Calculated properties

HSE06 run on orthorhombic AgBr₄MnNa in Imma, orthorhombic finished: maximum absolute local magnetic moment on Mn (atomic-sphere integration) = 4.45 μB
r2SCAN run on tetragonal CCuLa₂Ru in P4/mmm, tetragonal finished: ΔH_f = -0.22 eV atom⁻¹
r2SCAN run on Mn3Ru4Ga in Pmmm, 99Ru Mössbauer spectrum finished: average Mössbauer isomer shift (IS) referenced to ruthenium metal = -0.23 mm/s
r2SCAN+rVV10 run on ErAcPdSe3 in P21/m (remark: 4f levels left out) finished: E_hull = 32 meV/atom, ρ_calc = 8.31 g/cc, formation enthalpy with spin-orbit coupling = -1.865 eV atom⁻¹
r2SCAN run on hexagonal CaCo₆P₄ in P6̄m2, hexagonal finished: single-crystal elastic constant C11 = 341 GPa, single-crystal elastic constant C12 = 94.7 GPa, single-crystal elastic constant C13 = 131 GPa, single-crystal elastic constant C33 = 319 GPa, single-crystal elastic constant C44 = 98.7 GPa
r2SCAN run on orthorhombic HfZr₂ in Cmcm, orthorhombic finished: ΔH_f = 0.01 eV atom⁻¹
r2SCAN run on Ti5Ru6Ga in Immm finished: number of electrons in occupied 4p states per Ga atom = 2.4, mean energy of the filled gallium 4p states measured from the Fermi level = -3.47 eV
r2SCAN run on tetragonal AsGaPt₅ in P4/mmm, tetragonal finished: shear modulus μ = 66.3 GPa, Young's modulus of elasticity = 180 GPa, Poisson's ratio ν = 0.36, ρ_calc = 16.9 g/cc, bulk modulus = 216 GPa, elastic anisotropy (universal index) = 0.63
r2SCAN + SOC run on defect chalcopyrite Ga₂Se₄Zn in I4̄, tetragonal finished: electronic band gap at the r2SCAN+SOC level = 1.91 eV; vs expt.: band gap 2.2 eV (defect chalcopyrite, 298 K, approximate)
r2SCAN run on cubic AgAlCuZr in F4̄3m, cubic finished: real part ε_1 of the complex permittivity for 633 nm light = -0.41, ε_2 at 633 nm = 16
HSE06 run on Rb2BO3 in P63/mmc finished: calculated min. direct gap = 2.14 eV
r2SCAN+rVV10 run on orthorhombic BaCu₂SiTe₄ in I222, orthorhombic finished: ΔH_f = -0.54 eV atom⁻¹
r2SCAN+rVV10 run on tetragonal Br₄KPbRb in I4mm, tetragonal finished: calculated min. direct gap = 2.47 eV, calculated E_g (with SOC) = 1.59 eV
r2SCAN run on orthorhombic Nb₄Zn in Fmmm, orthorhombic finished: real part ε_1 of the complex permittivity for 633 nm light = -7.8, ε_2 at 633 nm = 22
r2SCAN run on CrRh5Ir2 in I4/mmm finished: plasma energy = 7.11 eV, rms Fermi velocity ⟨v_F²⟩^(1/2) = 5.25 ×10⁵ m/s, ρ·λ = 5.56 ×10⁻¹⁶ Ω m², minimum unscreened plasma frequency = 6.57 eV, highest plasma frequency ω_p in any direction = 7.36 eV, product of bulk resistivity and mean free path (ρ_0λ) along the optimal axis = 5.25 ×10⁻¹⁶ Ω m²
r2SCAN run on V11Ru in Immm finished: abs. cross section per particle volume (small sphere in water, 400–700 nm) = 10 μm²/μm³, abs. cross section per particle volume (small sphere in water, 700–1350 nm) = 5.0 μm²/μm³
r2SCAN run on tetragonal Ge₄IrPt₃Y₂ in P4̄m2, tetragonal finished: resistivity × MFP, worst axis = 14.8 ×10⁻¹⁶ Ω m²
r2SCAN+U run on NiPt(BO3)2 in R-3 finished: closest B–O contact distance = 1.37 Å, closest Pt–O contact distance = 2.02 Å, closest Ni–O contact distance = 2.07 Å
r2SCAN run on orthorhombic BiGaPd₄ in Pmna, orthorhombic finished: average Bader charge of Pd = -0.29 e, average Bader charge of Ga = 0.68 e, average Bader charge of Bi = 0.49 e
HSE06 run on monoclinic Cl₆MgMn in C2, monoclinic finished: calculated VBM–CBM gap = 2.05 eV
r2SCAN run on tetragonal Ag₂AlCaS₄ in I4̄2m, tetragonal finished: interband contribution to ε_2 at 3 eV = 2.2, interband contribution to ε_2 at 5 eV = 5.6
r2SCAN run on tetragonal BaSr₃Zn₄ in P4/mmm, tetragonal finished: lightness in the CIE L*a*b* color space = 83, CIE 1976 a* coordinate = 0.00, color parameter b* = 0.00, CIE 1976 a,b chroma = 0.00
r2SCAN shifted to the HSE06 gap run on LaPa3N6 in P21/m finished: n(589 nm) at 9° from c = 3.21, refractive index at 589 nm for light polarized along b = 3.30, RI at 589 nm (almost normal to the bc plane) = 3.36
r2SCAN run on orthorhombic In₂Pt₂RhSnY₃ in Amm2, orthorhombic finished: number of electrons in occupied 5s states per In atom = 1.1, mean energy of the filled indium 5s states measured from the Fermi level = -5.93 eV, number of electrons in occupied 5p states per In atom = 2.2, mean energy of the filled indium 5p states measured from the Fermi level = -2.54 eV, number of electrons in occupied 5s states per Sn atom = 1.3, mean energy of the filled tin 5s states measured from the Fermi level = -7.89 eV